monoclinic Co2Zr3Si4 (C2/m), Mo-on-Zr substitution (13-fold site), 1-in-9 replacement; hybrid DFT (HSE06); DOS within ~0.4 eV of EF 0.393 states/eV per atom
hexagonal UCuSb (P6_3/mmc); DFT (PBEsol); DOS within ~0.4 eV of EF 1.506 states/eV per atom; spin polarization ratio near the Fermi energy 31.39 %; max. atomic spin moment ms 1.943 Bohr magnetons
trigonal AuAgIn (P3m1), neutral missing Au atom (site 4 of 4), 48-atom supercell; r2SCAN+SOC (remark: doubtful); DOS within ~0.4 eV of EF 0.284 states/eV per atom
TiMoNi2Al4 (Pmm2); DFT (PBEsol); DOS within ~0.4 eV of EF 0.663 states/eV per atom
Ti3PtSe6 (R-3), neutral Ti vacancy (site 2 of 2), 30-atom cell; DFT (PBEsol); DOS within ~0.4 eV of EF 0.514 states/eV per atom
cubic Ta3Mo5 (Im-3m), W-on-Mo substitution (next to 8 Mo), 1-in-20 replacement; HISS; DOS within ~0.4 eV of EF 0.463 states/eV per atom
trigonal Mg2Pd3Sb (P-3m1), neutral Mg-on-Sb antisite, 36-atom supercell; vdW-DF2; DOS within ~0.4 eV of EF 0.346 states/eV per atom
MgHf2Zr (P4mm), Zn substituting for Mg, 1 in 9; DFT (PBEsol); DOS within ~0.4 eV of EF 0.900 states/eV per atom